Computed values

F(ads) on tetragonal WSi$_{2}$(112) with Si termination and 12.9 O(ads) per nm² already present, lateral cell area: 1.24 nm² | optB88-vdW//rev-vdW-DF2 (remark: the same calculation in rev-vdW-DF2 missed its lab check on clean surfaces; the surface itself rearranges; may include a further rebuilding of the surface) | adsorption energy (negative if bound) -5.82 eV | change in adsorption energy from the clean surface (positive if weaker) -0.18 eV
HI adsorbed on Mo(110) precovered with 1.7 C6H6 per nm², 1.75 nm² cell | r2SCAN+rVV10//rev-vdW-DF2 (remark: the same calculation in rev-vdW-DF2 missed its lab check on clean surfaces) | adsorption energy (negative if bound) -0.97 eV
Ti(N(CH3)2)2Cl2 adsorbed on Al-terminated γ-TiAl(110) precovered with 3.7 CH3CH(CH2)CH3 per nm², lateral cell area: 1.37 nm² | rev-vdW-DF2 (remark: this method missed its lab check on clean surfaces; the surface itself rearranges; may include a further rebuilding of the surface) | adsorption energy (negative if bound) -0.54 eV
SiH3(NMe2) adsorbed on fluorinated bixbyite In2O3(111), with 10.1 F per nm², 0.56 intact molecules per nm² | ωB97M-V//r2SCAN+rVV10 (remark: not checked against measurements; one of several forms of this termination) | adsorption energy (negative if bound) -1.30 eV
EtOH adsorbed on bare α-Al2O3(1-102), 0.82 intact molecules per nm² | r2SCAN+rVV10 | adsorption energy (negative if bound) -1.94 eV
Ni(CH$_{2}$CHCH$_{2}$)$_{2}$ adsorbed on the Cl-precovered (5.2 nm⁻²), Ni/Si-terminated NiSi(111) surface, lateral cell area: 1.16 nm² | RPBE//rev-vdW-DF2 (remark: the same calculation in rev-vdW-DF2 missed its lab check on clean surfaces; the layer rearranges into a higher form than its reference, and a lower one may exist; the search may have missed a lower arrangement of the layer) | adsorption energy (negative if bound) 0.61 eV
Ta(NtBu)(NEt2)3 adsorbed on fluorinated bixbyite Y2O3(111), with 3.1 bridging F per nm², 0.52 intact molecules per nm² | HSE06-D3//r2SCAN+rVV10 (remark: not checked against measurements; a bond of the surface opens) | adsorption energy (negative if bound) -2.13 eV
NiCp(NO) adsorbed on Al/Ni-terminated NiAl(110) precovered with 10.7 H per nm², lateral cell area: 0.94 nm² | optB88-vdW//rev-vdW-DF2 (remark: the same calculation in rev-vdW-DF2 missed its lab check on clean surfaces; the layer rearranges into a higher form than its reference, and a lower one may exist) | adsorption energy (negative if bound) -2.03 eV | change in adsorption energy from the clean surface (positive if weaker) 0.20 eV
CH3CH2OH adsorbed on Ir(111) precovered with 2.9 CH2CHCH2 per nm², 1.03 nm² cell | r2SCAN+rVV10//rev-vdW-DF2 (remark: the same calculation in rev-vdW-DF2 missed its lab check on clean surfaces) | adsorption energy (negative if bound) -0.66 eV
Si-terminated PtSi(011) (axes b < a < c) with 17.7 Pt per nm² preadsorbed plus adsorbed atomic Cl, lateral cell area: 1.58 nm² | RPBE//rev-vdW-DF2 (remark: the same calculation in rev-vdW-DF2 missed its lab check on clean surfaces) | adsorption energy (negative if bound) -2.62 eV | change in adsorption energy from the clean surface (positive if weaker) 0.86 eV
HCl adsorbed on Si-terminated NbSi2(10-12) precovered with 9.1 Cl per nm², 1.53 nm² cell | RPBE//rev-vdW-DF2 (remark: the same calculation in rev-vdW-DF2 missed its lab check on clean surfaces; the surface itself rearranges; the layer rearranges into a lower form than its reference; the search may have missed a lower arrangement of the layer; may include a further rebuilding of the surface) | adsorption energy (negative if bound) 0.02 eV | change in adsorption energy from the clean surface (positive if weaker) 0.00 eV
MoO$_{2}$Cl$_{2}$-adsorbed graphite(0001), 0.77 intact molecules per nm² | RPBE-D3//r2SCAN+rVV10 (remark: not checked against measurements) | adsorption energy (negative if bound) -0.45 eV
W(NtBu)2(NMe2)2 adsorbed on α-cristobalite SiO2(101) with 4.9 F per nm², coverage 0.61 per nm², intact | HSE06-D3//r2SCAN+rVV10 (remark: not checked against measurements) | adsorption energy (negative if bound) -0.75 eV
ScI3 adsorbed on Al/Sc-terminated Al3Sc(111) precovered with 3.4 CH3CH(CH2)CH3 per nm², 1.16 nm² cell | optB88-vdW//rev-vdW-DF2 (remark: the same calculation in rev-vdW-DF2 missed its lab check on clean surfaces; the layer rearranges into a higher form than its reference, and a lower one may exist) | adsorption energy (negative if bound) -1.27 eV | change in adsorption energy from the clean surface (positive if weaker) 2.38 eV
Si2H6 adsorbed on Si-terminated MnP-type RhSi(011) (axes b < a < c) precovered with 4.4 PF3 per nm², lateral cell area: 1.58 nm² | RPBE//rev-vdW-DF2 (remark: the same calculation in rev-vdW-DF2 missed its lab check on clean surfaces; an adsorbed state may be short-lived) | adsorption energy (negative if bound) 0.19 eV
HCHO adsorbed on Al-terminated Ni2Al3(10-11) | optB88-vdW//rev-vdW-DF2 (remark: the same calculation in rev-vdW-DF2 missed its lab check) | adsorption energy (negative if bound) -2.69 eV | formation energy (against CH4(g), H2O(g) and H2(g)) -0.43 eV
hexafluoroacetylacetone (enol) adsorbed on fluorinated rutile TiO2(110), with 5.2 terminal F and 5.2 bridging F per nm², 0.87 intact molecules per nm² | ωB97M-V//r2SCAN+rVV10 (remark: not checked against measurements; depends on the slab's thickness; the surface is metastable, as it has a lower form) | adsorption energy (negative if bound) -0.58 eV
aniline adsorbed on fluorinated wurtzite ZnO(0001), with 5.6 bridging F per nm², 0.92 intact molecules per nm² | ωB97M-V//r2SCAN+rVV10 (remark: not checked against measurements; the slab has an unscreened polarization field; a bond of the surface opens) | adsorption energy (negative if bound) -2.07 eV
SiMe3(NMe2) adsorbed on fluorinated hexagonal La2O3(0001), with 15.0 F per nm², 0.83 intact molecules per nm² | HSE06-D3//r2SCAN+rVV10 (remark: not checked against measurements; one of several forms of this termination; the surface is metastable, as it has a lower form) | adsorption energy (negative if bound) -1.30 eV
SiH$_{3}$Cl on tetragonal MoSi$_{2}$(112), Si-terminated, precovered with CO (9.7 nm⁻²), lateral cell area: 1.24 nm² | rev-vdW-DF2 (remark: this method missed its lab check on clean surfaces; the surface itself rearranges; the layer rearranges into a lower form than its reference; an adsorbed state may be short-lived; the layer has a lower arrangement that the search missed; may include a further rebuilding of the surface) | adsorption energy (negative if bound) -0.30 eV | change in adsorption energy from the clean surface (positive if weaker) 0.04 eV
GaMe3 adsorbed on bare rutile GeO2(110), 0.93 intact molecules per nm² | ωB97M-V//r2SCAN+rVV10 (remark: not checked against measurements; depends on the slab's thickness; at best metastable, as a reacted form is lower in r2SCAN+rVV10) | adsorption energy (negative if bound) -0.91 eV
TiCl$_{4}$ on unpassivated, bare Ag(111), 0.87 intact molecules per nm² | r2SCAN+rVV10 (remark: this method missed its lab check) | adsorption energy (negative if bound) -0.89 eV
iPrOH adsorbed on Si(100)-(2×1), with one F on each dimer atom, 0.85 intact molecules per nm² | r2SCAN+rVV10 (remark: not checked against measurements) | adsorption energy (negative if bound) -0.67 eV
Si$_{2}$Cl$_{6}$ adsorbate on hydroxylated monoclinic HfO$_{2}$(-111) with surface densities of 2.3 nm⁻² terminal OH, 2.3 nm⁻² bridging OH and 2.3 nm⁻² H$_{2}$O, 0.76 intact molecules per nm² | rev-vdW-DF2//r2SCAN+rVV10 (remark: not checked against measurements; at best metastable, as a reacted form is lower in r2SCAN+rVV10; a bond of the surface opens) | adsorption energy (negative if bound) -1.32 eV